C7H11KO9S (space group P-1)
functional: r2SCAN+rVV10 shifted to the HSE06 gap
long-wavelength index of refraction: 1.68
high-frequency dielectric constant ε∞: 2.82
refractive index n (λ = 589 nm): 1.72
Δn (long-wavelength limit): 0.288
optical birefringence at 589 nm: 0.328
Vd: 24